Calculated properties

CTi2O6 in C222 was studied in GGA-PBE (remark: without LO-TO splitting), where its highest phonon wavenumber at q = 0 (without LO–TO splitting) equals 1109 1/cm.
Within MACE-MPA-0+D3(BJ) (machine-learned potential), ordered Ge$_{1.5}$Si$_{1.5}$N$_4$ in R3, No. 146 is found to have a G$_H$ of 119.0 GPa, an isotropic Young's modulus in the Voigt–Reuss–Hill (VRH) scheme of 303.3 GPa, a C11 of 410.1 GPa, a C12 of 145.1 GPa, a C13 of 116.0 GPa and a C33 of 444.2 GPa.
Pb2Si6CGe7 in P3m1 (at 1.5 GPa) was studied in GGA-PBE, where its mean density of states in a window of roughly ±0.4 eV centred on E$_F$ equals 0.199 states/eV per atom.
Within SevenNet-0 (machine-learned potential), epsilon-FeSi in P213 is found to have a volume per atom of 11.0 Å³/atom.
Within rev-vdW-DF2, NbReS2Se2 in P-6m2 is found to have a volume per atom of 19.8 Å³/atom.
K2LiBiI6 in Fm-3m was studied in PET-OMAD-S (machine-learned potential), where its volume per atom equals 41.1 Å³/atom.
CoFeB$_2$ in I-4m2, No. 119 was studied in PET-OMat-S (machine-learned potential), where its softest optical mode frequency at q = 0 (negative if unstable) equals 184.3 1/cm.
NbN in Fm-3m was studied in PW91, where its heat of formation equals -1.02 eV per atom. As measured, NbN (phase not stated) has a formation enthalpy of -56.2 kcal/mol (298 K).
Zn$_2$Cd$_4$SSe$_5$ in P3m1, No. 156 (-1% (0001) biaxial strain) was studied in Stillinger-Weber (force field), where its volume per atom equals 25.1 Å³/atom.
In$_6$PAs$_5$ in P3m1, No. 156 (-2.4% (0001) biaxial strain) was studied in GGA-PBEsol (remark: without LO-TO splitting), where its highest phonon wavenumber at q = 0 (without LO–TO splitting) equals 316 1/cm.
zinc-blende BeSe in F-43m (+1% uniaxial strain along [110]) was studied in HSE06@PBE, where its calculated min. direct gap equals 5.360 eV. In the lab, unstrained BeSe (zincblende, F-43m) shows a smallest direct gap of 5.5 eV (direct gap at zone centre).
ZnSnO$_2$ in P4mm, No. 99 was studied in PBE+D3(BJ), where its calculated energy band gap equals 1.46 eV.
ordered Rb$_3$In$_{0.5}$Al$_{0.5}$O$_3$ in Cm, No. 8 was studied in DFT-LDA, where its electron band mass equals 0.40 m0.
Ni$_2$LaDyC$_4$ in Amm2, No. 38 was studied in SevenNet-l3i5 (machine-learned potential), where its softest optical mode frequency at q = 0 (negative if unstable) equals 79.75 1/cm.
Within CHGNet 0.3.0 (machine-learned potential), zinc-blende indium(III) phosphide (+1.5% (001) biaxial strain) is found to have a total energy per atom referenced to zero strain of 1.163 meV per atom and a ⟨σ$_∥$⟩ (tension positive) of 0.486 GPa.
Within GGA-PBE, Ag$_2$ScAu in Fm-3m, No. 225 (fixed AuScZn$_2$ cell) is found to have a mean nearest-neighbour (NN) spacing of 2.785 angstrom and an Ag-site bond length averaged over the 8 nearest neighbours of 2.785 angstrom.